compound & space group & case & functional & remark & result \\
\hline
SrAu2SnSe4 & I222 & - & r²SCAN & - & refractive index for light polarized along the a axis 2.978; index of refraction for b-polarized light 2.469; refractive index for polarisation parallel to the c-axis 2.770 \\
AlNi2Ti2Sb & I-42d & temp. 300 K & r²SCAN & - & κ_ph 13 W/mK; κ_L (isotopically pure) 13 W/mK; lattice thermal conductivity κ_L for 100 nm grains 6.8 W/mK; lattice thermal diffusivity 5.6 mm²/s; isochoric volumetric heat capacity 2.30 MJ/(m³ K); anharmonic phonon line width in % of frequency (heat-capacity-weighted average) 0.48 \\
ordered Mg0.5Cd0.5SiAs2 & I-4 & hole transport & HSE06 + SOC & - & (PF/τ)_max (300 K, abs(S) ≥ 100 μV/K) 11 ×10¹⁰ W/(m K² s) \\
stannite-type ZnCu2SiS4 & - & - & r²SCAN & without LO-TO splitting & maximum zone-center phonon frequency (no LO-TO splitting) 501 cm-1 \\
Ruddlesden-Popper Ti2Ca3O7 & - & - & r²SCAN & signs depend on the cell's orientation & second harmonic generation (SHG) coefficient d33 -4.79 pm/V; second harmonic generation (SHG) coefficient d32 -2.40 pm/V; second harmonic generation (SHG) coefficient d31 -1.77 pm/V \\
Tb2O2S & P-3m1 & temp. 600 K & r²SCAN & - & frequency below which phonons contribute 50% of κ_L 71 cm-1; frequency below which phonons contribute 90% of κ_L 151 cm-1 \\
Au2PdF8 & P2_1/c & - & r²SCAN & - & Pd phonon band center 160 cm-1; Au phonon band center 144 cm-1; F phonon band center 315 cm-1 \\
K3SmGa3B12S12I & P6322 & - & r²SCAN & - & high-frequency edge of the phonon DOS 1011 cm-1; highest LO phonon frequency at Γ 1011 cm-1; average phonon frequency 404 cm-1; Debye temperature from the mean phonon frequency 776 K; maximum phonon gap width Δω_max 93 cm-1; zero-point energy 75.2 meV/atom \\
InCuS2 & Pna2_1 & hole transport & HSE06 + SOC & - & 900 K Seebeck coefficient when doped to 1e+18 carriers per cubic centimeter 722 μV K⁻¹; 900 K Seebeck coefficient when doped to 1e+19 carriers per cubic centimeter 530 μV K⁻¹; 900 K Seebeck coefficient when doped to 1e+20 carriers per cubic centimeter 334 μV K⁻¹; 900 K Seebeck coefficient when doped to 1e+21 carriers per cubic centimeter 153 μV K⁻¹ \\
CdBeS2 & I-42d & holes & HSE06 + SOC & - & 600 K Seebeck coefficient when doped to 1e+18 carriers per cubic centimeter 678 μV K⁻¹; 600 K Seebeck coefficient when doped to 1e+19 carriers per cubic centimeter 481 μV K⁻¹; 600 K Seebeck coefficient when doped to 1e+20 carriers per cubic centimeter 293 μV K⁻¹; 600 K Seebeck coefficient when doped to 1e+21 carriers per cubic centimeter 137 μV K⁻¹ \\
IrSi3P2 & P1 & - & r²SCAN & signs depend on the cell's orientation & d11 -0.5 pC/N; d12 -0.2 pC/N; d13 0.2 pC/N; d14 0.4 pC/N; d15 -0.2 pC/N; d16 0.0 pC/N \\
BaSb2B2O7 & R32 & holes & r²SCAN + SOC & - & 600 K Seebeck coefficient when doped to 1e+18 carriers per cubic centimeter 613 μV K⁻¹; 600 K Seebeck coefficient when doped to 1e+19 carriers per cubic centimeter 415 μV K⁻¹; 600 K Seebeck coefficient when doped to 1e+20 carriers per cubic centimeter 224 μV K⁻¹; 600 K Seebeck coefficient when doped to 1e+21 carriers per cubic centimeter 68 μV K⁻¹ \\